Simulation summary

## rhombohedral Ca2NBr in R-3m, No. 166, V_Ca^{×} defect, 28 atoms/cell
DFT (PBEsol) results
total spin moment ms of the cell: 2 μB
maximum site-projected spin moment: 0.357 μB

## tetragonal Na3SbS4 in P-421c, neutral Sb vacancy, 32-atom cell
PBEsol+SOC results
total spin moment ms of the cell: 2.998 μB
maximum site-projected spin moment: 0.379 μB
maximum absolute local orbital moment: 0.002 μB

## trigonal W3Se2Te4 in P3m1, No. 156, N_Se defect (site 2 of 2), sublattice concentration 1/8
BEEF-vdW results
remark: doubtful: the moment doesn't fit the electron count, so bands are partly filled on this k-mesh
total spin moment ms of the cell: 0.675 μB
maximum site-projected spin moment: 0.136 μB

## tetragonal RbCl2F in P4/mmm, No. 123, Li_i^{×} defect, 32 atoms/cell
DFT (r2SCAN) results
total spin moment ms of the cell: 1 μB
maximum site-projected spin moment: 0.406 μB

## orthorhombic NaLaHf2O6 in Imm2, No. 44, Sb_Hf defect, sublattice concentration 1/8
r2SCAN+D3(BJ)-ATM results
remark: doubtful: the moment doesn't fit the electron count, so bands are partly filled on this k-mesh
total spin moment ms of the cell: 0.778 μB
maximum site-projected spin moment: 0.165 μB

## rhombohedral AlB4P3As2 in R3m, No. 160, Ge_P defect (site 1 of 3), sublattice concentration 1/12
r2SCAN+D3(BJ) results
remark: doubtful: the moment doesn't fit the electron count, so bands are partly filled on this k-mesh
total spin moment ms of the cell: 0.552 μB
maximum site-projected spin moment: 0.030 μB

## orthorhombic ordered Ga0.5Al0.5P0.25As0.75 in Pmm2, No. 25, V_Ga^{×} defect (next to 2 As and 2 P), 32 atoms/cell
HSEsol results
remark: doubtful
total spin moment ms of the cell: 1 μB

## orthorhombic Co3Ni5 in Pmm2, No. 25, V_Co^{×} defect (site 1 of 3), 32 atoms/cell
DFT (r2SCAN) results
remark: doubtful
total spin moment ms of the cell: 35.28 μB

## orthorhombic SrZrO3 in Pnma, No. 62, P_O defect (site 2 of 2), x_P = 8.33%
DFT (PBEsol) results
remark: doubtful: the moment doesn't fit the electron count, so bands are partly filled on this k-mesh
total spin moment ms of the cell: 0.875 μB
maximum site-projected spin moment: 0.413 μB

## CsCdCl2Br in P4/mmm, S substituting for Cl, 1 in 12
DFT (r2SCAN) results
total spin moment ms of the cell: 1 μB
maximum site-projected spin moment: 0.703 μB

## MgTiCu4 in P4/mmm, neutral Ti vacancy, 24-atom cell
BLYP results
remark: doubtful
total spin moment ms of the cell: 1.002 μB

## Zr2I5Cl in Amm2, Te substituting for I (site 2 of 3), 5% Te
rVV10 results
remark: doubtful: the moment doesn't fit the electron count, so bands are partly filled on this k-mesh
total spin moment ms of the cell: 0.653 μB
maximum site-projected spin moment: 0.091 μB

## wurtz-stannite Cu2HgSiSe4, Fe_Hg defect, sublattice concentration 1/4
DFT (r2SCAN) results
total spin moment ms of the cell: 4 μB
maximum site-projected spin moment: 3.384 μB

## Sr2GeO4 in P21/m, neutral F interstitial, 28-atom cell
DFT (r2SCAN) results
total spin moment ms of the cell: 1 μB
maximum site-projected spin moment: 0.463 μB

## orthorhombic RhCoNi4Al6 in Pmm2, No. 25, Co_Al^{×} defect (next to 6 Al, 2 Co, 4 Ni and 2 Rh), 24 atoms/cell
HSEsol results
remark: doubtful
total spin moment ms of the cell: 7.014 μB

## Sr2RuAgO6 in R3, Ba substituting for Sr (6-fold site), 1 in 8
optPBE-vdW results
total spin moment ms of the cell: 4 μB
maximum site-projected spin moment: 0.916 μB